Calculations on LiInCu4 in F-43m with PET-OMAD-S (machine-learned potential) yield a bulk modulus K of 98 GPa. Calculations on Ca4AgAs in P2/m with rVV10 yield a bulk modulus K of 23 GPa. Calculations on MoIr2Cu in I4/mmm with r²SCAN yield a bulk modulus K of 304 GPa. With Stillinger-Weber (force field), we obtain for Cd4SSeTe2 in P-42m a bulk modulus K of 48 GPa. Calculations on ordered ZrIn0.5Al0.5 in P4/mmm with PET-MAD-S 1.6 (machine-learned potential) yield a bulk modulus K of 93 GPa. With GGA-PBEsol, we obtain for Li2GeS3 (lithium metathiogermanate) in Imm2 a bulk modulus K of 38 GPa. With PET-OMat-S (machine-learned potential), we obtain for BaRu2GeP in I4mm a bulk modulus K of 65 GPa. With GGA-PBEsol, we obtain for RbCuAg2TeSe in Cm a bulk modulus K of 15 GPa. With GGA-PBEsol, we obtain for Nb6InBi in Pm-3 a bulk modulus K of 169 GPa. With PET-OMAD-S (machine-learned potential), we obtain for SrIr2As2 in I4/mmm a bulk modulus K of 84 GPa. Calculations on In3AlAsSb3 in Amm2 with GGA-PBEsol yield a bulk modulus K of 48 GPa. Calculations on Ag3PdAuSn in P1 with GGA-PBEsol yield a bulk modulus K of 130 GPa.